Calculated properties

Within r2SCAN+rVV10, SnGaTi4 (space group P-6m2) is found to have a bulk elastic modulus of 123 GPa.

ZnSiAsP (space group I212121) was studied in DFT (r2SCAN), where its bulk elastic modulus equals 85 GPa.